Calculated properties

Ag13In2 (space group P-1) was studied in r²SCAN, where its number of electrons in occupied 4d states per Ag atom equals 9.9, its occupied Ag 4d band center relative to the Fermi level equals -4.90 eV, its number of electrons in occupied 5s states per In atom equals 1.4, its occupied In 5s band center relative to the Fermi level equals -5.99 eV, its number of electrons in occupied 5p states per In atom equals 2.7 and its occupied In 5p band center relative to the Fermi level equals -3.32 eV.